Calculated properties

Crystal & Method & Shortest bond from adsorbate H to surface Al [Å] & Shortest bond from adsorbate I to surface Al [Å] & Al-C bond length within the adsorbate [Å] & Al-H bond length within the adsorbate [Å] & Al-I bond length within the adsorbate [Å] \\
\hline
AlH(CH3)2I adsorbed on Al/Cu-terminated η2-CuAl(001) (axes b < c < a) & rev-vdW-DF2 & 1.68 & 2.79 & 1.96 & 1.70 & 2.71 \\